First-principles data

Crystal, Symmetry, Theory, Remark, Result
NaLi2Nb3O6, Cm, r2SCAN+D3(BJ)-ATM, -, hole mass (harmonic mean over directions) 0.716 m_e
rhombohedral ScAuO₂, "R3̄m, No. 166", DFT-PBEsol, doubtful, hole mass (harmonic mean over directions) 0.341 m_e
tetragonal Zn₂CuBS₄, "I4̄, No. 82", DFT (r2SCAN), -, hole mass (harmonic mean over directions) 0.551 m_e; highest zone-centre vibration of the computed cell 617.8 cm⁻¹
tetragonal CaSiN₂ (calcium silicon nitride), "I4̄2d, No. 122", DFT (LDA), -, hole mass (harmonic mean over directions) 1.211 m_e
BeSiSb2, I-42d, HISS+SOC, -, hole mass (harmonic mean over directions) 0.174 m_e
SnPb2SSe2, P-3m1, DFT (r2SCAN), doubtful: the gap is so narrow that the bands may be inverted, hole mass (harmonic mean over directions) 0.099 m_e
orthorhombic Bi₄Se₃O₄, "Amm2, No. 38", hybrid DFT (HSE06), doubtful, hole mass (harmonic mean over directions) 0.437 m_e
orthorhombic HgAg₂SiO₄, "Pmn2₁, No. 31", DFT (r2SCAN), doubtful: the gap is so narrow that the bands may be inverted, hole mass (harmonic mean over directions) 2.989 m_e
In2Ga3P3S3, Pmm2, DFT (r2SCAN), -, hole mass (harmonic mean over directions) 0.956 m_e
NaLi4NBr2, R-3m, vdW-DF-C09, -, hole mass (harmonic mean over directions) 1.074 m_e
Cd2Hg2Se3S, C2, DFT (r2SCAN), doubtful: the gap is so narrow that the bands may be inverted, hole mass (harmonic mean over directions) 0.089 m_e
cubic Li₂RbAs, "Fm3̄m, No. 225", TASK, -, hole mass (harmonic mean over directions) 0.391 m_e